At the r2SCAN+rVV10 level, PbBr2 (P-3m1, no. 164) shows a D_calc of 5.76 g/cm3, a signed distance to the hull of all other phases (positive above) of 40 meV atom⁻¹ and a cohesive energy of 3.02 eV per atom. In the lab, PbBr2 (Pnma) shows a density of 6.66 g/cm³ and a cohesive energy of 2.4 eV per atom.
According to r2SCAN, the (0001) surface of Y4MgN3 (P63/mmc, no. 194) has a surface energy of 0.90 J/m².
According to r2SCAN, the (10-10) surface of Hf3Ta2Al3 (P63/mcm) has a surface energy of 2.23 J/m².
According to r2SCAN, the (110) surface of gamma-TiCu (P4/nmm, no. 129) has a surface energy of 2.01 J/m².
At the an optimally tuned hybrid (PBE-based, with a spin-orbit correction) level, AgAsO3 (R-3) shows a min. direct gap minus Eg (optimally tuned hybrid DFT) of 0.00 eV.
At the the study of a defect (r2SCAN, against HSE06's band edges) level, a vanadium-on-Si substitution in ordered BeSn0.5Si0.5As2 (I-4, no. 82) shows a defect formation enthalpy at mid-gap EF under the growth conditions most favourable to the defect of 1.02 eV and a ΔHf of the defect at EF = E_VBM + Eg/2 on its energetically preferred site, in its most favorable growth limit of 1.02 eV.
According to r2SCAN, Cs12KAu4 (Im-3, no. 204) has an E_f of -0.15 eV per atom.
At the r2SCAN, against HSE06's band edges level, a Ru-on-Si substitution (Ru_Si) in 4H-SiC (P63mc, no. 186) shows a depth of the donor charge transition level from the CBM of 2.22 eV, an EA − EV of 2.83 eV and a depth of the defect's deepest level from the nearer band edge of 0.92 eV.